First-principles data

HSE06 on r²SCAN geometries predicts that an O atom (bonded to 1 In and 2 Ga at 1.81 to 2.22 Å) in low-density amorphous structure of InGaZnO₄ at 4.75 grams per cubic centimetre (sample 2, generated by quenching, no defect introduced) (remark: such values missed their lab check; a learned potential made the glass) has a C_Q (e²qQ/h) of ¹⁷O of 5.63 MHz.